Crystal  Symmetry  System  Functional  Remark  Result
W_6 cluster on 1L-WS₂  -  unreacted with the surface  r2SCAN+rVV10  this method missed its lab check  energy of the heaped or upright form less the flat-lying form -3.28 eV
gaseous tris(dimethylamido)aluminium (Al(NMe2)3)  -  N atom (bonded to 2 C and Al; one of 3 alike), isolated molecule  r2SCAN on r2SCAN+rVV10 geometries  -  Q_Bader of N (ground state) -1.55 e; Bader charge on N in the core-hole state, including the charge of the hole -1.31 e
monoclinic ZrO2  P21/c  Os on Zr's site, net spin 3 μB at charge +1 and 2 μB at charge 0  DFT (r2SCAN)  such values missed their lab check  luminescence band width at 0 K for capture of an electron by the defect with charge +1 0.50 eV
calcium and tantalum co-doped GaN, rocksalt phase, at 4.17% and 2.08% of the cation sites, respectively  -  stress-free, one quasi-random Ga45Ca2TaN48 cell  DFT (r2SCAN)  the same calculation in r2SCAN+rVV10 missed its lab check  energy referenced to the wurtzite polymorph 822.3 meV per formula unit
adsorbate-free Ru(0001) surface  -  ordered monolayer of the thiol C8H18S (R-SH → RS* + ½ H2, R = octyl), 3.97 molecules per nm², 1 per cell  optB88-vdW on rev-vdW-DF2 geometries  not checked against measurements; noisy by about 0.05 eV  surface work function prior to functionalisation 5.32 eV
Pt(MeCp)Me3 adsorbed on amorphous Si3N4 with 4.3 NH2 and 4.3 NH per nm²  -  coverage 0.86 per nm², intact  HSE06-D3//r2SCAN+rVV10  not checked against measurements; one small patch, and a learned potential made the glass; the surface is metastable, as it has a lower form  binding energy to the surface (negative if bound) -0.92 eV
Al(N(CH₃)₂)(C₂H₅)₂ adsorbed on Al-terminated Al₃Ti(110)  -  -  optB88-vdW//rev-vdW-DF2  the same calculation in rev-vdW-DF2 missed its lab check on binding energies; some starts fell apart, so it may be short-lived  harmonic ΔG_ads at 200 °C, 10 Pa -0.39 eV; harmonic ΔG_ads at 300 °C, 10 Pa -0.09 eV; harmonic ΔG_ads at 400 °C, 10 Pa 0.22 eV
reactant complex of the gas-phase reaction Al(CH3CH(CH3)O)(CH3)2 + Si(OH)(OSiH3)3 → Al(OSi(OSiH3)3)(CH3)2 + CH3CH(CH3)OH  -  singlet; second reactant: a molecular model of a lone silanol; surface modeled: silica  ωB97X-D3(BJ)  -  hydrogen–oxygen distance for the bond that the reaction forms 1.86 angstrom; H–O Mayer BO (bond made in the reaction) 0.06
AlClF_ads → AlF_ads + Cl_ads on aluminum-terminated Al₃Ta(110)  -  -  harmonic transition-state theory on rev-vdW-DF2  this method missed its lab check on barriers  log10 kf(200 °C) in s⁻¹ 4.8; log10 kf(300 °C) in s⁻¹ 6.1; log10 kf(400 °C) in s⁻¹ 7.0; common logarithm of the rate constant of the back reaction in s⁻¹ per site, at 300 °C and unit coverages 10.4
InGaZnO₄ with an amorphous structure  -  O atom (neighbours Ga at 1.89 Å (which has 4 O), Zn at 1.95 Å (4 O), In at 2.30 Å (6 O), In at 2.50 Å (5 O); 3.98 Å from the defect) at an O vacancy (charge +2; the missing O was bonded to 3 In and 1 Zn; nearest metals In at 2.1 Å, Zn at 2.2 Å, In at 2.4 Å, In at 2.9 Å and Ga at 3.0 Å), 1 eV broadening, energy scale calibrated to ZnO's measured peak  r2SCAN with a full core hole  such values missed their lab check; a learned potential made the glass  X-ray absorption onset E_onset at the O K edge (0.25 Mb criterion) 531.41 eV; center of mass of the O K-edge XAS spectrum between 528 and 548 eV 538.51 eV; position of the 1st of 3 absorption peaks at the O K edge 532.7 eV; energy position of oxygen K-edge XANES peak 2 of 3 538.2 eV; energy of the 3rd of 3 peaks in the O K-edge XAS spectrum 540.4 eV
clean (2×2)-reconstructed GaN(0001) with gallium adatoms  -  reaction H2(g) → H* + H* (dissociative adsorption; H goes to the Ga adatom and H to the Ga rest atom) at an adatom and the nearest rest atom (bare Ga and bare Ga), 1.05 nm² cell  r2SCAN+rVV10  -  zero-point vibrational energy (ZPVE) correction to the barrier height, measured from the adsorbed state -0.07 eV; zero-point energy correction to the transition-state energy relative to the separated reactants 0.02 eV; zero-point correction to E_ads before reaction 0.10 eV; ΔE_ZPE of the product state, referenced to the separated reactants 0.12 eV
CH₃N(CH)CH₂CN(CH)CH₃/CoAl(110) with mixed Al/Co termination  -  -  rev-vdW-DF2  -  nearest surface Co distance from adsorbate C 1.81 angstrom; nearest surface Al distance from adsorbate C 2.24 angstrom; nearest surface Al distance from adsorbate N 1.99 angstrom; d_max(C-N) within the adsorbate 1.53 angstrom; C–C bond distance in the adsorbate 1.52 angstrom
an O vacancy holding one H in amorphous In-Zn oxide (In:Zn = 2:1)  -  charge -1, with H bonded to Zn at 1.66 Å, In at 1.85 Å, and 2.36 Å from the nearest O  DFT (r2SCAN)  a learned potential made the glass; this method's wavenumbers just missed their lab check  highest harmonic vibrational frequency of H 1489 1/cm; Bader net charge on hydrogen -0.42 e
the gas-phase ion-pair formation e⁻ + MoF2(NH2) → MoF(NH2)⁺ + F⁻ + e⁻  -  -  B2GP-PLYP-D3(BJ)//ωB97X-D3(BJ)  not checked against measurements  Eth (thermochemical, 0 K) 9.84 eV
amorphous Si₂₈B₆P₄O₇₅ (BPSG, 3 B : 2 P : 14 Si)  -  reaction B-O + H2 → B-H + H-O of one molecule with one B-O bond, at one 1.36 Å bond picked for a low product, with the attacked B bonded to 3 O, and the leaving O to 1 B and 1 Si at an angle of 149° to the bond, at the transition state  r2SCAN+rVV10  the glass is a bond-switching model  atoms-in-molecules (AIM) charge on the B undergoing attack 2.37 e; atoms-in-molecules (AIM) net charge of the leaving oxygen -1.51 e; q_Bader(attacking H of the molecule) -0.51 e; Bader charge q(H) of the transferred atom 0.48 e
Mo₂N  I4₁/amd  freestanding 0.37 nm thick membrane with (101) surface orientation, made, 6 atomic layers, both faces Mo-terminated and cut 0.94 Å above the next Mo/N layer, 300 K, current along [1-1-1]  PBEsol on rescaled r2SCAN geometries  not checked against measurements  ballistic conductance divided by width (Gb/W) 5.93 G₀/nm; area-normalized ballistic conductance 1.23 ×10¹⁵ S/m²; per-area ballistic conductance ratio (G/A)/(G/A)_bulk 1.34; electrical conductivity normalized to the bulk value for the same constant relaxation time 1.01; relative contribution of the majority spin channel to the total ballistic conductance 50 %
polar orthorhombic (Pca21) Hf0.5Zr0.5O2 with Ca on 3.12% of the cation sites and compensating vacancies on 1.56% of the O sites  -  (001) film at +1% biaxial strain, one quasi-random Zr16Hf15CaO63 cell, uniform polarization reversal with oxygen crossing the cation planes, through Pbcm  r2SCAN+rVV10  this method missed its lab check; real films switch at far lower fields  Ec,int from the path's maximum slope, forward direction 16.5 MV/cm; ideal coercive field from the steepest point of the switching energy profile, backward 16.4 MV/cm
an isolated pair of neutral Ca and Zr atoms  -  lowest electronic state found, relative to the separate atoms  scalar-relativistic MP2  not checked against measurements  interaction energy ΔE_int at 0.9 Å 201.4 eV; interaction energy ΔE_int at 1 Å 131.1 eV; interaction energy ΔE_int at 1.1 Å 86.77 eV; interaction energy ΔE_int at 1.2 Å 57.66 eV; interaction energy ΔE_int at 1.3 Å 38.74 eV; interaction energy ΔE_int at 1.4 Å 26.07 eV
amorphous Al2O3 with 7.2 OH per nm²  -  tetrakis(dimethylamido)molybdenum adsorbed on a full inhibitor layer of bis(dimethylamino)dimethylsilane (bound by SiMe2(NMe2)2 + H* → SiC4H12N* + C2H7N; 1.8 per nm²), 1.11 nm² cell  transition-state theory on HSE06-D3(BJ)//r2SCAN+rVV10  not checked against measurements; one patch of a glass that a learned potential made; the slab has a lower form; with estimated vibrations  log10 of the first-order rate constant for molecular desorption in s⁻¹ at 150 °C 11.9
amorphous InGaZnO_x (In/Ga/Zn molar ratio 5/1/6)  -  O atom (bonded to 2 In and 2 Zn at 1.94 to 2.23 Å), defect-free, quenched sample 2  LAK on r2SCAN geometries  such values missed their lab check; a learned potential made the glass  ¹⁷O NMR quadrupolar coupling parameter C_Q 2.69 MHz
substrate-free HfO₂ film 3 cation layers thick, cut parallel to the (110) plane of the cubic Fm-3m crystal  -  bare, held to its symmetry  PBEsol on r2SCAN+rVV10 geometries  not checked against measurements  relative energy of the parent bulk polymorph, referenced to bulk monoclinic P21/c 203.4 meV per cation
W(110) (clean surface)  -  reaction Zr(NMe2)4 → Zr(NMe2)3* + NMe2* (Zr(NMe2)4 = tetrakis(dimethylamido)zirconium) at a full inhibitor layer of butanethiol (bound by BuSH → C4H9* + S* + ½ H2; 2.7 per nm²), 1.48 nm² cell  optB88-vdW//r2SCAN+rVV10  not checked against measurements; the inhibitors move aside, over an unknown barrier  ΔEr for forming the adsorbed products from the non-interacting reactants -0.96 eV
SiC  P63mc  Ti on Si's site at the double Shockley stacking fault (6,2) on (0001), 4H polytype, Zhdanov numbers counted towards the Si face, charge 0, relative to its cubic site in the bulk  PBEsol on rescaled r2SCAN geometries (VASP)  not checked against measurements  relative defect energy ΔE at a cubic (k) site 0.9 Å from the fault mid-plane towards the anion-polar face 0.059 eV; E_seg (cubic stacking, 1.6 Å from the fault midplane toward the cation face) 0.057 eV; E_seg (cubic stacking, 4.1 Å from the fault midplane toward the cation face) 0.055 eV
amorphous InGaZnO_x (In/Ga/Zn molar ratio 2/1/2)  -  In atom (bonded to 6 O; 2.84 Å from the defect) at interstitial H (charge -1; as a hydroxyl; nearest metals Zn at 2.3 Å, In at 2.5 Å, Zn at 2.5 Å, In at 2.6 Å and Ga at 2.7 Å)  DFT (r2SCAN)  such values missed their lab check, which had only other elements; a learned potential made the glass; it may ionize in a larger cell; metals trap two of the electrons, and in HSE06 such forms are almost never as stable as charge +1; includes a lasting rearrangement of the glass  indium-115 quadrupolar coupling C_Q 151 MHz; ηQ 0.86